Relaxed structures from a DFT study of B substituting for Si at the Σ5 (210)[001] symmetric tilt grain boundary in diamond-cubic Si

They can include metastable forms and reference structures, such as a clean host or a free molecule. Learned potentials proposed many of the starting structures, and made any amorphous part.

A periodic cell (BSi143), relaxed in r2SCAN:
144
Lattice="8.1664 6.0868 0 -8.1664 6.0868 0 0 0 29.2771" pbc="T T T"
Si -2.726 2.887 0.017
Si -0.001 8.975 0.015
Si 2.725 2.876 0.054
Si -0.915 4.268 0.783
Si 4.543 4.269 0.792
Si 1.811 10.357 0.779
Si -7.691 6.154 1.137
Si -2.253 6.152 1.131
Si 3.198 6.15 1.127
Si 1.744 1.86 1.934
Si -0.972 7.958 1.883
Si 4.471 7.957 1.885
Si 0.354 3.633 2.62
Si -2.334 9.725 2.619
Si 3.094 9.722 2.606
Si -3.664 5.509 2.989
Si 1.774 5.504 2.973
Si 7.247 5.513 3.004
Si -5.045 7.281 3.74
Si 0.416 7.307 3.666
Si 5.865 7.31 3.67
Si -0.991 3.038 4.424
Si -3.709 9.125 4.392
Si 1.733 9.131 4.394
Si -2.388 4.898 4.903
Si 3.1 4.916 4.854
Si 0.414 11.013 4.895
Si -0.975 6.697 5.482
Si 4.478 6.733 5.499
Si -6.262 6.622 5.7
Si 0.442 2.373 6.168
Si -2.369 8.471 6.195
Si 3.139 8.576 6.181
Si 1.749 4.277 6.683
Si -3.845 4.494 6.749
Si -0.986 10.344 6.682
B -5.069 6.089 7.318
Si 0.374 6.088 7.318
Si 5.83 6.088 7.318
Si -3.844 7.679 7.89
Si -0.985 1.829 7.957
Si 1.749 7.896 7.956
Si -2.368 3.706 8.441
Si 3.141 3.6 8.455
Si 0.444 9.803 8.468
Si -6.259 5.551 8.938
Si 4.482 5.441 9.139
Si -0.971 5.476 9.156
Si 0.416 1.162 9.741
Si -2.385 7.277 9.734
Si 3.103 7.259 9.782
Si -3.704 3.048 10.247
Si 1.738 3.043 10.245
Si -0.986 9.136 10.214
Si -5.042 4.894 10.896
Si 0.419 4.867 10.971
Si 5.869 4.864 10.967
Si -3.659 6.664 11.649
Si 7.252 6.661 11.634
Si 1.779 6.67 11.665
Si -2.33 2.448 12.018
Si 3.099 2.452 12.031
Si 0.359 8.54 12.017
Si 1.748 10.313 12.704
Si -0.968 4.216 12.756
Si 4.475 4.216 12.753
Si -7.687 6.019 13.501
Si -2.249 6.021 13.507
Si 3.201 6.023 13.511
Si 4.547 7.904 13.846
Si 1.815 1.816 13.859
Si -0.911 7.905 13.854
Si 0.003 3.198 14.623
Si -2.722 9.287 14.621
Si 2.729 9.297 14.584
Si -1.81 1.819 15.382
Si -4.533 7.907 15.385
Si 0.918 7.918 15.37
Si -3.194 6.025 15.73
Si 2.249 6.032 15.729
Si 7.695 6.023 15.725
Si -4.478 4.221 16.471
Si 0.973 4.226 16.486
Si -1.75 10.31 16.486
Si -3.1 2.462 17.202
Si 2.348 2.462 17.208
Si -0.369 8.549 17.2
Si -7.225 6.676 17.578
Si -1.776 6.677 17.579
Si 3.664 6.676 17.581
Si -5.862 4.872 18.269
Si -0.418 4.874 18.276
Si 5.026 4.873 18.276
Si -1.743 3.053 18.994
Si 3.704 3.053 18.999
Si 0.982 9.14 18.995
Si -0.381 1.191 19.463
Si -3.099 7.278 19.464
Si 2.343 7.278 19.465
Si -4.488 5.48 20.106
Si 0.957 5.48 20.109
Si 6.4 5.481 20.109
Si -3.128 3.671 20.786
Si 2.317 3.67 20.788
Si -0.405 9.758 20.786
Si 0.964 1.804 21.309
Si -1.757 7.891 21.31
Si 3.687 7.891 21.309
Si -5.827 6.089 21.957
Si -0.383 6.089 21.957
Si 5.061 6.089 21.957
Si -1.757 4.284 22.605
Si 3.687 4.284 22.606
Si 0.964 10.371 22.606
Si -0.406 2.42 23.129
Si -3.128 8.506 23.129
Si 2.316 8.507 23.127
Si -4.488 6.695 23.81
Si 0.956 6.695 23.807
Si 6.4 6.694 23.807
Si 2.341 4.899 24.449
Si -3.101 4.898 24.45
Si -0.382 10.985 24.451
Si 0.982 3.034 24.92
Si -1.744 9.121 24.921
Si 3.703 9.122 24.917
Si -5.864 7.304 25.645
Si -0.421 7.302 25.639
Si 5.023 7.303 25.639
Si -7.226 5.498 26.337
Si -1.778 5.497 26.336
Si 3.663 5.498 26.334
Si -0.371 3.626 26.714
Si -3.103 9.713 26.712
Si 2.345 9.712 26.707
Si -1.752 1.864 27.429
Si 0.971 7.947 27.429
Si -4.48 7.953 27.444
Si -3.197 6.149 28.185
Si 2.246 6.143 28.185
Si 7.691 6.151 28.19
Si -4.535 4.266 28.53
Si 0.915 4.255 28.545
Si -1.813 10.354 28.533

A periodic cell (BSi143, net moment 0.1 μB), relaxed in r2SCAN:
144
Lattice="8.1664 6.0868 0 -8.1664 6.0868 0 0 0 29.2771" pbc="T T T"
Si -2.727 2.885 0.014
Si 2.72 2.884 0.024
Si -0.005 8.972 0.022
Si -0.915 4.268 0.775
Si 4.53 4.26 0.81
Si 1.81 10.354 0.777
Si -7.695 6.148 1.132
Si 3.188 6.149 1.136
Si -2.251 6.152 1.128
Si 1.747 1.865 1.889
Si -0.974 7.954 1.892
Si 4.471 7.953 1.884
Si 0.369 3.631 2.6
Si -2.346 9.707 2.644
Si 3.094 9.718 2.603
Si -3.669 5.509 2.978
Si 1.764 5.509 2.99
Si 7.234 5.5 2.994
Si -5.034 7.31 3.681
Si 0.393 7.311 3.698
Si 5.864 7.306 3.669
Si -0.983 3.041 4.39
Si 1.735 9.128 4.391
Si -3.69 9.105 4.45
Si -2.342 4.907 4.857
Si 3.103 4.896 4.855
Si 0.381 10.984 4.89
Si -6.361 6.692 5.547
Si -0.993 6.72 5.538
Si 4.484 6.71 5.498
Si 0.418 2.42 6.161
Si 3.132 8.542 6.176
Si -2.464 8.436 6.361
Si 1.813 4.247 6.718
Si -3.703 4.353 6.702
Si -1.01 10.318 6.69
Si 0.403 6.059 7.327
Si 5.831 6.079 7.33
Si -4.904 6.3 7.395
Si -0.958 1.8 7.969
B -3.677 7.892 7.958
Si 1.752 7.889 7.968
Si 3.282 3.457 8.42
Si -2.31 3.677 8.474
Si 0.425 9.786 8.475
Si 4.474 5.407 9.135
Si -6.349 5.517 9.118
Si -0.998 5.529 9.144
Si -2.48 7.358 9.573
Si 0.396 1.189 9.801
Si 3.109 7.238 9.783
Si -3.703 3.034 10.247
Si 1.776 3.055 10.202
Si -1.007 9.117 10.215
Si 0.42 4.877 10.935
Si -5.021 4.873 10.963
Si 5.872 4.866 10.966
Si -3.648 6.699 11.581
Si 1.776 6.669 11.665
Si 7.227 6.669 11.67
Si -2.344 2.457 12.036
Si 3.087 2.457 12.023
Si 0.354 8.537 12.012
Si -0.959 4.223 12.737
Si 4.473 4.215 12.748
Si 1.742 10.302 12.738
Si -7.69 6.021 13.513
Si -2.248 6.037 13.458
Si 3.198 6.019 13.509
Si 1.811 1.821 13.854
Si -0.91 7.908 13.853
Si 4.533 7.905 13.858
Si -0.002 3.204 14.615
Si -2.724 9.288 14.618
Si 2.715 9.285 14.61
Si -1.812 1.823 15.382
Si -4.535 7.908 15.377
Si 0.908 7.905 15.379
Si -3.195 6.023 15.698
Si 2.247 6.024 15.729
Si 7.691 6.026 15.731
Si -4.476 4.226 16.472
Si 0.97 4.22 16.484
Si -1.754 10.309 16.485
Si -3.101 2.464 17.203
Si 2.347 2.458 17.204
Si -0.377 8.546 17.203
Si -7.227 6.675 17.581
Si -1.786 6.672 17.565
Si 3.662 6.676 17.579
Si -5.863 4.873 18.269
Si -0.422 4.873 18.271
Si 5.023 4.873 18.275
Si -1.745 3.053 18.994
Si 3.701 3.051 18.996
Si 0.979 9.139 18.994
Si -0.383 1.191 19.463
Si -3.103 7.275 19.457
Si 2.34 7.277 19.463
Si -4.491 5.48 20.105
Si 0.952 5.48 20.106
Si 6.398 5.48 20.107
Si -3.13 3.671 20.785
Si 2.314 3.67 20.785
Si -0.407 9.757 20.784
Si 0.961 1.803 21.308
Si -1.76 7.889 21.305
Si 3.684 7.89 21.308
Si -5.83 6.088 21.955
Si -0.386 6.089 21.955
Si 5.058 6.088 21.956
Si -1.76 4.285 22.604
Si 3.684 4.284 22.604
Si 0.962 10.371 22.604
Si -0.409 2.42 23.126
Si -3.13 8.507 23.127
Si 2.314 8.507 23.126
Si -4.492 6.694 23.806
Si 0.953 6.695 23.805
Si 6.397 6.694 23.805
Si -3.105 4.899 24.448
Si 2.34 4.899 24.448
Si -0.383 10.986 24.448
Si 0.979 3.035 24.915
Si -1.745 9.123 24.92
Si 3.7 9.122 24.916
Si -5.869 7.303 25.639
Si -0.422 7.303 25.638
Si 5.021 7.303 25.637
Si -7.23 5.498 26.335
Si -1.783 5.498 26.333
Si 3.661 5.499 26.335
Si -0.377 3.626 26.706
Si -3.101 9.716 26.714
Si 2.342 9.713 26.706
Si -1.754 1.862 27.427
Si -4.478 7.952 27.43
Si 0.967 7.95 27.431
Si 2.246 6.148 28.187
Si 7.684 6.145 28.189
Si -3.199 6.15 28.183
Si -4.537 4.266 28.528
Si 0.91 4.264 28.531
Si -1.822 10.35 28.547

A periodic cell (BSi143), relaxed in r2SCAN:
144
Lattice="8.1664 6.0868 0 -8.1664 6.0868 0 0 0 29.2771" pbc="T T T"
Si -2.728 2.883 0.024
Si 2.716 2.886 0.02
Si -0.012 8.976 0.028
Si -0.915 4.266 0.783
Si 4.53 4.266 0.785
Si 1.807 10.355 0.78
Si -7.694 6.154 1.129
Si -2.249 6.153 1.124
Si 3.193 6.137 1.18
Si 1.747 1.872 1.891
Si -0.985 7.96 1.901
Si 4.481 7.952 1.902
Si 0.36 3.631 2.614
Si -2.373 9.723 2.625
Si 3.095 9.717 2.602
Si -3.667 5.505 2.968
Si 7.215 5.506 2.974
Si 1.792 5.474 3.059
Si -5.021 7.31 3.672
Si 0.42 7.302 3.674
Si 5.86 7.298 3.703
Si -0.951 3.032 4.437
Si -3.733 9.144 4.424
Si 1.736 9.141 4.393
Si -2.329 4.9 4.835
Si 0.384 11.024 4.853
Si 2.962 4.819 5.064
Si 4.443 6.645 5.495
Si -0.907 6.656 5.52
Si -6.417 6.766 5.503
Si 0.558 2.634 6.217
Si -2.298 8.477 6.161
Si 3.133 8.499 6.163
Si -3.68 4.286 6.67
B 1.766 4.279 6.681
Si -0.971 10.371 6.671
Si 0.542 5.877 7.241
Si -5.057 6.097 7.307
Si 5.847 6.116 7.309
Si -0.909 1.839 7.921
Si 1.743 7.82 7.937
Si -3.731 7.942 7.949
Si 2.982 3.74 8.275
Si -2.301 3.669 8.475
Si 0.412 9.719 8.46
Si -6.401 5.463 9.14
Si -0.914 5.481 9.091
Si 4.454 5.453 9.1
Si -2.338 7.277 9.747
Si 0.385 1.191 9.781
Si 3.106 7.268 9.779
Si -3.701 3.045 10.249
Si 1.759 3.068 10.188
Si -0.982 9.132 10.248
Si 5.841 4.862 10.939
Si -5.021 4.868 10.968
Si 0.414 4.864 10.956
Si -3.65 6.673 11.644
Si 7.213 6.664 11.648
Si 1.779 6.664 11.659
Si -2.348 2.455 12.037
Si 3.103 2.466 11.993
Si 0.377 8.542 12.035
Si -0.971 4.221 12.749
Si 4.474 4.219 12.746
Si 1.752 10.307 12.755
Si -7.698 6.024 13.501
Si -2.248 6.024 13.505
Si 3.196 6.02 13.509
Si 1.812 1.826 13.827
Si -0.909 7.906 13.86
Si 4.533 7.904 13.862
Si 0.002 3.202 14.614
Si -2.723 9.288 14.615
Si 2.72 9.288 14.623
Si -1.81 1.823 15.383
Si -4.541 7.91 15.368
Si 0.91 7.907 15.386
Si -3.201 6.029 15.726
Si 2.248 6.024 15.732
Si 7.693 6.025 15.727
Si -4.474 4.224 16.488
Si 0.968 4.221 16.485
Si -1.753 10.31 16.484
Si -3.097 2.462 17.208
Si 2.345 2.459 17.201
Si -0.378 8.548 17.209
Si -7.226 6.675 17.58
Si -1.785 6.676 17.579
Si 3.663 6.676 17.582
Si -5.865 4.873 18.278
Si -0.422 4.873 18.275
Si 5.024 4.873 18.276
Si -1.743 3.052 19
Si 3.7 3.052 18.995
Si 0.978 9.14 19
Si -0.381 1.19 19.466
Si -3.104 7.278 19.466
Si 2.34 7.277 19.467
Si -4.491 5.48 20.111
Si 0.952 5.48 20.11
Si 6.398 5.48 20.11
Si -3.13 3.671 20.789
Si 2.314 3.671 20.788
Si -0.408 9.758 20.789
Si 0.961 1.804 21.311
Si -1.761 7.891 21.312
Si 3.683 7.89 21.312
Si -5.83 6.089 21.959
Si -0.386 6.089 21.96
Si 5.058 6.089 21.959
Si -1.761 4.285 22.608
Si 3.684 4.286 22.61
Si 0.962 10.372 22.608
Si -0.409 2.421 23.13
Si -3.13 8.508 23.131
Si 2.313 8.507 23.13
Si -4.492 6.695 23.809
Si 0.952 6.696 23.811
Si 6.396 6.695 23.81
Si -3.107 4.899 24.451
Si 2.34 4.902 24.457
Si -0.383 10.987 24.451
Si 0.978 3.037 24.92
Si -1.743 9.123 24.922
Si 3.698 9.121 24.921
Si -5.868 7.303 25.64
Si -0.421 7.304 25.645
Si 5.019 7.303 25.644
Si -7.228 5.498 26.336
Si -1.784 5.499 26.334
Si 3.657 5.502 26.35
Si -0.378 3.63 26.71
Si -3.102 9.717 26.711
Si 2.34 9.711 26.712
Si -1.754 1.867 27.431
Si 0.966 7.948 27.443
Si -4.478 7.952 27.43
Si -3.201 6.149 28.183
Si 2.246 6.152 28.217
Si 7.687 6.15 28.186
Si -4.537 4.264 28.533
Si 0.906 4.266 28.538
Si -1.818 10.355 28.536

A periodic cell (BSi143), relaxed in r2SCAN:
144
Lattice="8.1664 6.0868 0 -8.1664 6.0868 0 0 0 29.2771" pbc="T T T"
Si -2.727 2.885 0.028
Si 2.717 2.887 0.024
Si -0.005 8.973 0.018
Si -0.92 4.255 0.823
Si 4.533 4.269 0.778
Si 1.809 10.354 0.781
Si -2.263 6.146 1.147
Si -7.691 6.155 1.132
Si 3.208 6.156 1.144
Si 1.758 1.869 1.897
Si -0.976 7.952 1.885
Si 4.494 7.959 1.912
Si -2.352 9.716 2.601
Si 3.096 9.715 2.604
Si 0.359 3.607 2.657
Si -3.672 5.496 3.012
Si 1.773 5.496 2.976
Si 7.216 5.506 2.978
Si -5.07 7.297 3.722
Si 0.419 7.317 3.67
Si 5.897 7.328 3.707
Si -3.721 9.121 4.378
Si 1.731 9.159 4.393
Si -0.834 2.965 4.57
Si -2.296 4.841 4.847
Si 3.045 4.862 4.876
Si 0.39 11.053 4.861
Si -0.963 6.683 5.486
Si 4.466 6.667 5.483
Si -6.563 6.903 5.558
B 0.39 2.424 6.142
Si -2.325 8.502 6.154
Si 3.131 8.505 6.152
Si 1.6 4.067 6.605
Si -3.705 4.31 6.66
Si -0.973 10.376 6.662
Si 0.398 6.017 7.291
Si -5.112 6.122 7.275
Si 5.868 6.138 7.299
Si -0.822 1.877 7.738
Si 1.752 7.85 7.943
Si -3.702 7.884 7.962
Si -2.287 3.645 8.427
Si 3.093 3.671 8.415
Si 0.407 9.738 8.461
Si -6.401 5.477 9.137
Si -0.96 5.469 9.138
Si 4.488 5.48 9.106
Si 0.366 1.211 9.704
Si -2.343 7.269 9.789
Si 3.107 7.268 9.783
Si -3.679 3.039 10.223
Si 1.753 3.042 10.236
Si -0.981 9.132 10.249
Si 5.854 4.87 10.949
Si -5.011 4.861 10.954
Si 0.423 4.862 10.964
Si 7.226 6.683 11.611
Si -3.663 6.668 11.669
Si 1.782 6.667 11.664
Si -2.345 2.457 12.029
Si 3.099 2.459 12.033
Si 0.378 8.543 12.037
Si 1.761 10.307 12.746
Si -0.967 4.219 12.754
Si 4.478 4.222 12.751
Si -7.693 6.029 13.479
Si -2.243 6.021 13.515
Si 3.199 6.023 13.513
Si 1.812 1.821 13.857
Si -0.907 7.907 13.863
Si 4.536 7.909 13.857
Si 0.001 3.202 14.623
Si -2.721 9.289 14.621
Si 2.723 9.292 14.621
Si -1.811 1.822 15.383
Si -4.534 7.908 15.384
Si 0.913 7.911 15.387
Si -3.194 6.026 15.736
Si 2.25 6.027 15.734
Si 7.695 6.025 15.714
Si -4.472 4.223 16.49
Si 0.971 4.224 16.49
Si -1.749 10.313 16.485
Si -3.096 2.461 17.21
Si 2.348 2.462 17.209
Si -0.374 8.551 17.21
Si -7.226 6.675 17.576
Si -1.779 6.678 17.585
Si 3.665 6.676 17.585
Si -5.864 4.875 18.278
Si -0.419 4.874 18.28
Si 5.027 4.874 18.278
Si -1.741 3.053 19.001
Si 3.704 3.054 19
Si 0.981 9.141 19.002
Si -0.379 1.191 19.466
Si -3.102 7.279 19.469
Si 2.342 7.279 19.469
Si -4.489 5.482 20.112
Si 0.956 5.481 20.113
Si 6.4 5.482 20.113
Si -3.128 3.672 20.791
Si 2.317 3.672 20.791
Si -0.405 9.759 20.791
Si 0.964 1.805 21.314
Si -1.758 7.892 21.313
Si 3.686 7.891 21.314
Si -5.828 6.09 21.961
Si -0.384 6.09 21.961
Si 5.061 6.09 21.962
Si -1.758 4.287 22.611
Si 3.686 4.286 22.611
Si 0.964 10.373 22.609
Si -0.406 2.423 23.136
Si -3.128 8.508 23.131
Si 2.316 8.508 23.131
Si -4.489 6.697 23.811
Si 0.954 6.696 23.811
Si 6.399 6.697 23.813
Si -3.103 4.901 24.455
Si 2.341 4.901 24.455
Si -0.381 10.988 24.453
Si 0.979 3.039 24.93
Si -1.741 9.123 24.921
Si 3.703 9.123 24.921
Si -5.865 7.305 25.644
Si -0.421 7.303 25.643
Si 5.022 7.305 25.646
Si -7.225 5.5 26.337
Si -1.783 5.501 26.342
Si 3.66 5.5 26.342
Si -0.376 3.634 26.725
Si -3.1 9.715 26.709
Si 2.345 9.715 26.71
Si -1.753 1.868 27.437
Si -4.475 7.953 27.435
Si 0.972 7.95 27.432
Si -3.2 6.149 28.196
Si 2.247 6.15 28.2
Si 7.692 6.152 28.189
Si -4.536 4.263 28.535
Si -1.813 10.355 28.531
Si 0.9 4.27 28.562

A periodic cell (BSi143), relaxed in r2SCAN:
144
Lattice="8.1664 6.0868 0 -8.1664 6.0868 0 0 0 29.2771" pbc="T T T"
Si -2.724 2.881 0.017
Si 2.72 2.884 0.015
Si -0.002 8.971 0.017
Si -0.911 4.263 0.781
Si 4.531 4.264 0.781
Si 1.812 10.352 0.774
Si -2.247 6.149 1.124
Si -7.69 6.15 1.122
Si 3.194 6.143 1.158
Si 1.752 1.867 1.885
Si -0.97 7.95 1.887
Si 4.48 7.953 1.893
Si 0.373 3.628 2.609
Si -2.349 9.713 2.604
Si 3.096 9.715 2.6
Si -3.667 5.506 2.974
Si 1.778 5.49 3.027
Si 7.222 5.505 2.969
Si -5.024 7.311 3.674
Si 0.407 7.303 3.688
Si 5.875 7.312 3.683
Si -0.961 3.048 4.416
Si -3.696 9.13 4.402
Si 1.737 9.128 4.389
Si 0.376 10.991 4.848
Si -2.34 4.905 4.853
Si 3.085 4.876 4.932
Si -6.408 6.704 5.5
Si -0.96 6.693 5.532
Si 4.484 6.697 5.501
Si 0.434 2.443 6.209
Si -2.353 8.505 6.221
Si 3.128 8.524 6.175
Si -3.694 4.324 6.695
Si -0.982 10.375 6.677
Si 1.899 4.209 6.901
Si 0.423 6.038 7.337
Si -5.048 6.159 7.346
Si 5.777 6.054 7.361
Si -0.984 1.777 7.978
Si 1.748 7.884 7.977
Si -3.846 8.105 8.033
Si -2.312 3.671 8.484
B 3.114 3.668 8.494
Si 0.398 9.761 8.483
Si 4.328 5.27 9.08
Si -6.406 5.49 9.152
Si -0.977 5.508 9.155
Si 0.429 1.248 9.789
Si 3.115 7.21 9.776
Si -2.398 7.315 9.76
Si 1.891 3.123 10.069
Si -3.71 3.016 10.245
Si -0.996 9.14 10.261
Si 0.455 4.848 10.93
Si 5.82 4.879 10.916
Si -5.022 4.859 10.967
Si 7.221 6.678 11.626
Si -3.667 6.679 11.662
Si 1.776 6.668 11.66
Si -2.345 2.459 12.034
Si 3.085 2.482 11.98
Si 0.374 8.546 12.036
Si -0.947 4.216 12.727
Si 4.484 4.219 12.742
Si 1.749 10.309 12.754
Si -7.705 6.029 13.49
Si -2.235 6.018 13.494
Si 3.2 6.02 13.505
Si 1.805 1.832 13.814
Si -0.908 7.905 13.86
Si 4.534 7.907 13.857
Si -0.002 3.202 14.609
Si -2.724 9.287 14.614
Si 2.72 9.289 14.62
Si -1.812 1.825 15.38
Si -4.542 7.904 15.353
Si 0.911 7.906 15.384
Si -3.195 6.025 15.715
Si 2.25 6.023 15.727
Si 7.691 6.026 15.719
Si -4.471 4.224 16.483
Si 0.971 4.22 16.478
Si -1.752 10.309 16.48
Si -3.097 2.461 17.205
Si 2.348 2.455 17.19
Si -0.376 8.547 17.206
Si -7.226 6.673 17.573
Si -1.784 6.674 17.573
Si 3.664 6.674 17.578
Si -5.864 4.873 18.272
Si -0.42 4.872 18.269
Si 5.026 4.872 18.271
Si 3.701 3.048 18.985
Si -1.741 3.052 18.995
Si 0.981 9.138 18.995
Si -0.38 1.189 19.46
Si -3.102 7.276 19.46
Si 2.343 7.276 19.462
Si -4.489 5.479 20.105
Si 0.955 5.478 20.103
Si 6.4 5.478 20.105
Si -3.128 3.67 20.784
Si 2.317 3.668 20.779
Si -0.405 9.756 20.784
Si 0.964 1.802 21.305
Si -1.758 7.889 21.305
Si 3.687 7.888 21.306
Si -5.828 6.087 21.954
Si -0.384 6.087 21.953
Si 5.061 6.087 21.954
Si -1.758 4.283 22.602
Si 3.687 4.282 22.601
Si 0.965 10.37 22.602
Si -0.406 2.418 23.124
Si -3.127 8.505 23.124
Si 2.316 8.505 23.124
Si -4.488 6.693 23.803
Si 0.956 6.693 23.803
Si 6.4 6.693 23.804
Si -3.103 4.897 24.445
Si 2.342 4.898 24.448
Si -0.38 10.984 24.445
Si 0.981 3.034 24.914
Si -1.74 9.12 24.915
Si 3.704 9.119 24.914
Si -5.865 7.301 25.634
Si -0.419 7.301 25.636
Si 5.023 7.3 25.637
Si -7.224 5.495 26.329
Si -1.78 5.497 26.329
Si 3.662 5.498 26.338
Si -0.375 3.627 26.705
Si -3.098 9.713 26.705
Si 2.346 9.71 26.704
Si -1.751 1.863 27.425
Si -4.474 7.949 27.425
Si 0.972 7.947 27.43
Si -3.197 6.146 28.18
Si 2.249 6.148 28.2
Si 7.692 6.146 28.179
Si -4.533 4.262 28.528
Si 0.909 4.264 28.532
Si -1.813 10.351 28.531

A periodic cell (BSi143), relaxed in r2SCAN:
144
Lattice="8.1664 6.0868 0 -8.1664 6.0868 0 0 0 29.2771" pbc="T T T"
Si -2.722 2.882 0.008
Si 2.721 2.882 0.008
Si 0.001 8.964 0.019
Si -0.909 4.263 0.77
Si 4.532 4.262 0.775
Si 1.814 10.35 0.772
Si -7.69 6.146 1.119
Si -2.244 6.148 1.125
Si 3.194 6.147 1.124
Si 1.751 1.864 1.877
Si -0.966 7.947 1.896
Si 4.474 7.951 1.876
Si 0.374 3.628 2.597
Si -2.348 9.712 2.601
Si 3.099 9.713 2.599
Si -3.663 5.501 2.975
Si 1.776 5.503 2.979
Si 7.224 5.5 2.969
Si -5.025 7.305 3.666
Si 0.417 7.3 3.702
Si 5.866 7.306 3.664
Si -0.981 3.042 4.389
Si -3.704 9.126 4.394
Si 1.749 9.129 4.398
Si -2.342 4.904 4.862
Si 3.1 4.901 4.86
Si 0.38 10.989 4.853
Si -6.402 6.703 5.497
Si -0.961 6.69 5.548
Si 4.488 6.703 5.495
Si 0.405 2.429 6.178
Si -2.333 8.51 6.195
Si 3.14 8.518 6.188
Si -3.664 4.299 6.722
Si 1.763 4.294 6.71
Si -0.968 10.378 6.694
Si -5.061 6.094 7.341
Si 5.824 6.093 7.338
Si 0.367 6.065 7.412
Si -0.971 1.813 7.993
Si -3.695 7.89 8.024
Si 1.753 7.893 7.989
Si -2.284 3.697 8.546
Si 0.405 9.774 8.509
Si 3.08 3.666 8.563
Si -6.41 5.521 9.188
Si 4.47 5.481 9.169
Si -0.816 5.407 9.381
Si 0.392 1.264 9.837
Si -2.301 7.227 9.823
Si 3.052 7.242 9.844
Si -3.725 3.027 10.277
Si -0.993 9.135 10.279
Si 1.585 3.263 10.359
Si -5.021 4.873 10.989
B 0.399 4.869 10.992
Si 5.853 4.875 10.991
Si 1.61 6.465 11.597
Si -3.678 6.696 11.678
Si 7.211 6.686 11.675
Si -2.316 2.513 12.044
Si 3.053 2.492 12.017
Si 0.385 8.483 12.026
Si -0.825 4.291 12.57
Si 1.739 10.277 12.746
Si 4.454 4.223 12.767
Si -7.694 6.013 13.503
Si -2.204 5.998 13.473
Si 3.144 6.031 13.455
Si 4.515 7.913 13.824
Si 1.812 1.814 13.853
Si -0.917 7.91 13.856
Si -0.01 3.233 14.537
Si -2.728 9.287 14.621
Si 2.716 9.286 14.621
Si -1.815 1.84 15.339
Si -4.526 7.887 15.37
Si 0.906 7.905 15.379
Si -3.173 6.007 15.698
Si 2.249 6.021 15.704
Si 7.684 6.04 15.718
Si 0.968 4.209 16.442
Si -4.468 4.224 16.477
Si -1.753 10.315 16.48
Si -3.09 2.459 17.181
Si 2.348 2.455 17.186
Si -0.377 8.55 17.2
Si -7.228 6.674 17.568
Si -1.778 6.668 17.563
Si 3.665 6.674 17.558
Si -0.408 4.866 18.248
Si -5.862 4.874 18.263
Si 5.022 4.873 18.266
Si 3.7 3.048 18.981
Si -1.739 3.051 18.977
Si 0.983 9.138 18.988
Si -3.1 7.274 19.448
Si 2.348 7.276 19.447
Si -0.38 1.19 19.453
Si -4.489 5.479 20.097
Si 0.959 5.476 20.088
Si 6.399 5.479 20.098
Si -3.125 3.669 20.769
Si 2.319 3.668 20.773
Si -0.404 9.757 20.775
Si 0.964 1.802 21.298
Si -1.757 7.888 21.294
Si 3.688 7.888 21.295
Si -5.827 6.087 21.946
Si -0.381 6.086 21.939
Si 5.062 6.088 21.946
Si -1.757 4.283 22.59
Si 3.688 4.282 22.593
Si 0.965 10.37 22.595
Si -0.405 2.419 23.116
Si -3.126 8.505 23.115
Si 2.318 8.505 23.114
Si -4.487 6.693 23.795
Si 0.957 6.692 23.792
Si 6.401 6.693 23.796
Si -3.101 4.897 24.436
Si 2.343 4.897 24.437
Si -0.38 10.984 24.438
Si 0.982 3.033 24.906
Si -1.74 9.119 24.907
Si 3.704 9.12 24.906
Si -5.864 7.3 25.627
Si -0.418 7.3 25.627
Si 5.024 7.301 25.627
Si -7.224 5.496 26.323
Si -1.779 5.496 26.323
Si 3.666 5.495 26.324
Si -0.375 3.624 26.697
Si -3.096 9.711 26.699
Si 2.347 9.711 26.698
Si -1.75 1.86 27.418
Si -4.473 7.948 27.419
Si 0.971 7.948 27.422
Si -3.194 6.147 28.177
Si 2.249 6.146 28.176
Si 7.692 6.143 28.175
Si -4.532 4.263 28.523
Si 0.911 4.262 28.522
Si -1.811 10.345 28.528
